{"compound": "hydroxylated α-cristobalite SiO2(101) (single silanols, 4.9 OH/nm²)", "system": "O atom (in Cl3H2HfO3Si; bonded to Si and Hf) of the adsorbed product of the step Hf-O-H* + SiCl4 → Hf-O-SiCl3* + HCl (earlier: HfCl4 binds at O-H and loses Cl as HCl, then H2O replaces the grafted group's Cl with OH, releasing HCl (three times)), adsorbate coverage of 0.61 per nm²", "method": "r2SCAN ΔSCF on r2SCAN+rVV10 geometries", "remark": "its lab check passed, but had no case like this; the product may have lower forms", "E_B(O 1s) (adsorbate-free surface E_vac = 0, calibrated to one experimental line) [eV]": 537.33, "O 1s core-level shift with respect to the substrate line [eV]": -0.65, "initial-state contribution to the substrate-referenced oxygen 1s binding-energy shift [eV]": -0.18, "screening component of the substrate-referenced oxygen 1s binding-energy shift [eV]": -0.47}
{"compound": "clean m-HfO2(-111)", "system": "surface O atom (bonded to 3 Hf, and to Zn of the adsorbate; 0.6 Å below the adsorbate-free surface's top heavy atom) beside intact adsorbed ZnEt2, adsorbate coverage of 0.76 per nm²", "method": "HSE06 ΔSCF on r2SCAN+rVV10 geometries", "remark": "its lab check passed, but had no case like this", "E_B(O 1s) (adsorbate-free surface E_vac = 0, calibrated to one experimental line) [eV]": 535.15, "O 1s core-level shift with respect to the substrate line [eV]": -0.33}